Computed values

optB88-vdW run on LaCd2 [Fd-3m] (remark: without LO-TO splitting) finished: top zone-centre optical mode = 170 cm^-1
PBEsol run on NaLi2InP2 [P-3m1] (remark: doubtful) finished: ⟨ε_∞⟩ = 13.30, static refractive index n(0) averaged over directions = 3.647